First-principles data

free pair of neutral boron and tellurium atoms, lowest electronic state found by scalar-relativistic r2SCAN -> HOMO eigenvalue at an interatomic distance of 0.45 Å -2.67 eV, HOMO eigenvalue at an interatomic distance of 0.5 Å -2.58 eV, HOMO eigenvalue at an interatomic distance of 0.6 Å -2.21 eV, HOMO eigenvalue at an interatomic distance of 0.7 Å -1.89 eV, HOMO eigenvalue at an interatomic distance of 0.8 Å -1.94 eV, HOMO eigenvalue at an interatomic distance of 0.9 Å -2.31 eV
(0001) face of ruthenium bearing a layer of surface-bound Me-amd, 1.02 nm² cell, Me-amd: N,N'-dimethylacetamidinate by rev-vdW-DF2 -> WF at 1.0 per nm² 3.77 eV, Δq_Bader per adsorbate (mean, negative for electron gain) at 1.0 nm⁻² -0.35 e, WF at 2.0 per nm² 2.92 eV, Δq_Bader per adsorbate (mean, negative for electron gain) at 2.0 nm⁻² -0.43 e, WF at 2.9 per nm² 2.58 eV, Δq_Bader per adsorbate (mean, negative for electron gain) at 2.9 nm⁻² -0.48 e